Calculated properties

We ran LAK on r2SCAN geometries on an O atom (neighbours Zn at 1.97 Å (which has 3 O), Ga at 1.98 Å (5 O), Ga at 2.02 Å (5 O), In at 2.07 Å (5 O); 2.6 Å from the defect) at an O vacancy (charge +1; the missing O was bonded to 3 In and 1 Zn; nearest metals Zn at 1.8 Å, In at 2.2 Å, In at 2.4 Å, In at 2.5 Å and Zn at 3.0 Å) in amorphous InGaZnO4 (remark: not checked against measurements; a learned potential made the glass; this form is never the stable one in HSE06) and found that its isotropic ¹⁷O hyperfine coupling is -50.3 MHz, its principal ¹⁷O hyperfine value (smallest in size) is -42.4 MHz, its principal ¹⁷O hyperfine value (middle in size) is -42.6 MHz and its principal ¹⁷O hyperfine value (largest in size) is -65.9 MHz.